Calculated properties

1. Ir$_{2}$Ru$_{4}$Pt$_{3}$Mg$_{3}$O$_{24}$ (space group Immm): r2SCAN max. atomic moment 0.56 μB, saturation magnetization 0.00 T, E(lowest non-FM order) − E(FM) -27.7 meV per magnetic atom